Ti2ZnSn in I4/mmm / MACE-MPA-0 (machine-learned potential) / elastic stiffness constant C44 95.23 GPa / ν_VRH 0.279 / aggregate compressional wave velocity V_P 5.340 km s⁻¹ / isotropic aggregate V_S 2.955 km s⁻¹ / θ_D^el 379.6 K
In₂GaAlN₄ in P4̄2m, -3% biaxial strain in the (001) plane, other dimensions held / HSE12s / calculated bandgap energy 2.3 eV